Calculated properties

Compound & Symmetry & Method & Result \\
\hline
Au1 F6 O2 & P-1, triclinic & r2SCAN+rVV10 shifted to the HSE06 gap & real part of the refractive index at 589 nm with the electric field 48° off the b axis 1.76; index of refraction at 589 nm along a principal axis tilted 28° from a 2.08; n at 589 nm along the indicatrix axis 36° from the crystallographic c axis 3.24 \\
sodium copper oxide (Na$_{3}$Cu$_{2}$O$_{4}$) & P2$_{1}$/c, monoclinic & HSE06 & largest unsigned sphere-projected magnetic moment among copper sites 0.69 μB \\